Calculated properties

At the transition-state theory on ωB97M-V//r2SCAN+rVV10 with a CCSD(T) cluster correction level, the reaction Si-H* + AlMe2(OiPr) → Si-AlMe(OiPr)* + CH4 (ligand exchange on a hydrogen-ended surface) on dimerized Si<sub>0.5</sub>Ge<sub>0.5</sub>(100)-2×1 with one H adsorbed at each end of every dimer (1.22 nm² supercell) (remark: not checked against measurements; one random arrangement of the alloy) shows a lg(k/s⁻¹), adsorbed state → TS, at 100 °C of -6.9, a lg(k/s⁻¹), adsorbed state → TS, at 200 °C of -2.8, a lg(k/s⁻¹), adsorbed state → TS, at 300 °C of -0.1 and a lg(k/s⁻¹), adsorbed state → TS, at 400 °C of 1.8. At the ωB97M-V//ωB97X-D3(BJ) level, the gas-phase fragmentation reaction [GeH<sub>2</sub>(OH<sub>2</sub>)]⁺ → [H<sub>2</sub>O]⁺ + GeH<sub>2</sub> (remark: not checked against measurements) shows an E<sub>diss</sub> at 0 K of 5.24 eV. At the DFT-HSE06 level, a substitutional Al impurity at the Si site in 4H-carborundum (at the 2b position with 4 carbon neighbors averaging 1.89 Å away, atoms exchanged with the elements in their pure form) (remark: not checked against measurements) shows a defect formation energy E^f for a mid-gap Fermi level of 0.79 eV, an energetically most favorable charge state, Fermi level halfway between VBM and CBM of -1 e, a ΔE<sub>f</sub>(q = 0) with the Fermi energy at the VBM of 2.09 eV and a ΔE<sub>f</sub>(q = -1) with the Fermi energy at the VBM of 2.36 eV. At the r2SCAN+rVV10 level, the reaction [C2H5O]* + Mo(CO)6 → [C2H5O]Mo(CO)5* + CO at a full inhibitor layer of ethanol (bound by EtOH → C2H5O* + ½ H2; 5.9 per nm²) on bare Mo(110) slab (surface cell area 1.54 nm²) shows a Mo–O distance of the forming or breaking bond in the activated complex of 3.09 Å and a Mo–C distance of the forming or breaking bond in the activated complex of 2.70 Å. According to optB88-vdW//r2SCAN+rVV10, the reaction O-H* + Ru(PhEt)(Et-chd) → O-Ru(PhEt)(Et-chd·H)* (Ru(PhEt)(Et-chd) = (1-ethyl-1,4-cyclohexadiene)(ethylbenzene)ruthenium) on OH- and NH-terminated β-Si<sub>3</sub>N<sub>4</sub>(0001) (6.0 OH/nm², 6.0 NH/nm²) (surface cell area 1.50 nm²) (remark: not checked against measurements; the slab has a lower form) has a reaction energy from the separated reactants to the adsorbed products of -0.60 eV. At the DFT-HSE06 level, a substitutional Sb impurity at the Ga site in monoclinic indium gallium zinc oxide (InGaZnO<sub>4</sub>) (space group P2/m, monoclinic) (Ga and Zn ordered in rows, charge +1, spin 1/2, about Cs symmetry, nucleus: Zn with 4 O at 1.95 to 2.03 Å, 3.25 Å from the atom with the most spin, mean of 2 alike) (remark: this charge is never the stable one) shows a ⁶⁷Zn electric quadrupole coupling e²qQ/h of 10.9 MHz, an asymmetry of the EFG tensor of 0.20, a net spin within the atom's Voronoi cell of 0.013 electrons and a net s-electron spin within the atom's projector augmented-wave sphere of 0.001 electrons. At the r2SCAN+rVV10//rev-vdW-DF2 level, Ru(cyclo[C(C(CH3)2)CHCHC(CH3)CHCH]) adsorbed on Ru(0001) (remark: the same calculation in rev-vdW-DF2 missed its lab check) shows a formation energy relative to Ru(s), CH<sub>4</sub>(g) and H<sub>2</sub>(g) of 8.45 eV. According to DFT-HSE06, C on O's site in monoclinic HfO2 (space group P21/c) (charge +3, spin 1/2, on the O site with 3 Hf at a mean 2.08 Å, about C1 symmetry, nucleus: O with 4 Hf at 2.12 to 2.28 Å, 2.52 Å from the atom with the most spin) has a ¹⁷O hyperfine coupling (A<sub>xx</sub> + A<sub>yy</sub> + A<sub>zz</sub>)/3 of -13.1 MHz, a ¹⁷O anisotropic hfi parameter (A∥ − a)/2 of -3.37 MHz, a ¹⁷O quadrupolar coupling constant C<sub>Q</sub> of -1.07 MHz, an asymmetry of the EFG tensor of 0.48, a net spin within the atom's Voronoi cell of 0.025 electrons and a net s-electron spin within the atom's projector augmented-wave sphere of 0.002 electrons.